DFT results

VMo₅Ge₂ [P4̄m2], neutral vanadium-site vacancy (v_V), 32-atom host supercell | LDA | D(E) averaged from about 0.4 eV below to about 0.4 eV above E_F 0.551 states/eV per atom